Calculated properties

An O atom (neighbours Zn at 1.92 Å (which has 4 O), In at 2.01 Å (5 O), In at 2.19 Å (2 O); 3.15 Å from the defect) at an O vacancy holding one H (charge -1; as H on metal; the missing O was bonded to 2 In and 1 Ga; nearest metals Ga at 1.9 Å, In at 2.0 Å, In at 3.1 Å, Zn at 3.1 Å and In at 3.8 Å) in low-density amorphous InGaZnO4 (4.75 g/cm³) was studied in LAK ΔSCF on r2SCAN geometries (remark: not checked against measurements; a learned potential made the glass; it may ionize in a larger cell; metals trap two of the electrons, and in HSE06 such forms are almost never as stable as charge +1; without the cell's charged background, about 0.2 eV higher per unit of positive charge), where its oxygen 1s core-level binding energy minus its mean value in the film without defects equals -1.12 eV.
Within HSE06 ΔSCF on r2SCAN geometries, an O atom (neighbours Ga at 1.76 Å (which has 4 O), Ga at 1.81 Å (4 O); 2.56 Å from the defect) at an O vacancy holding one H (charge -1; as H on metal; the missing O was bonded to 3 Ga; nearest metals Ga at 1.5 Å, Ga at 1.7 Å, Ga at 2.2 Å, Ga at 2.9 Å and Ga at 3.4 Å) in amorphous Ga2O3 (remark: not checked against measurements; a learned potential made the glass; metals trap two of the electrons, and in HSE06 such forms are almost never as stable as charge +1; includes a lasting rearrangement of the glass; without the cell's charged background, about 0.2 eV higher per unit of positive charge) is found to have an oxygen 1s core-level binding energy minus its mean value in the film without defects of -0.88 eV.
Within r2SCAN ΔSCF on r2SCAN+rVV10 geometries, an O atom (in C2H7HfO3; bonded to C and Hf; accepting an H bond from O; one of 2 alike) of the adsorbed product of the step O-Hf(OMe)3* + H2O → O-Hf(OH)(OMe)2* + MeOH (earlier: Hf(OMe)4 monomer binds at O-H and loses OMe as MeOH) on SiO2(101) (α-cristobalite, single SiOH: 4.9 nm⁻²) (at a coverage of 0.61/nm²) (remark: not checked against measurements; the product may have lower forms) is found to have an O 1s binding energy shift relative to O bonded to C and Hf in gas-phase Hf(OMe)4 of 0.30 eV, an initial-state part of the O 1s shift (relative to O bonded to C and Hf in gaseous Hf(OMe)4) of 1.01 eV and a final-state (screening) part of the O 1s shift (relative to O bonded to C and Hf in gaseous Hf(OMe)4) of -0.71 eV.
Within r2SCAN ΔSCF on r2SCAN+rVV10 geometries, an O atom (in C5MoO5; bonded to C, and to Co of the surface; one of 2 alike) of reacted Mo(CO)6 (split into C5MoO5 (on Co) and CO (on Co)) on bare Co(0001) (coverage 1.19 per nm²) (remark: not checked against measurements; other products may be lower) is found to have a core-level shift (CLS) of O 1s, after addition of the surface's pre-adsorption work function, with respect to O bound to C in the free hexacarbonylmolybdenum(0) molecule of -3.68 eV, an initial-state part of the O 1s shift (relative to O bonded to C in gaseous hexacarbonylmolybdenum, after adding the adsorbate-free surface's work function) of -0.62 eV and a final-state (screening) part of the O 1s shift (relative to O bonded to C in gaseous hexacarbonylmolybdenum, after adding the adsorbate-free surface's work function) of -3.06 eV.
Within r2SCAN ΔSCF on HSE06 geometries, an O atom (bonded to 1 Si at 1.60 Å and 1 Ga at 1.79 Å with an angle of 108°; 2.8 Å into the amorphous SiO2 from the interface at the N face (000-1) of GaN) in a stack of SiO2 on the polar faces of GaN (remark: atoms' shifts narrowly missed their lab check; one small model of the interface) is found to have an oxygen 1s binding energy minus its average over the interior of the amorphous SiO2 layer of -1.61 eV.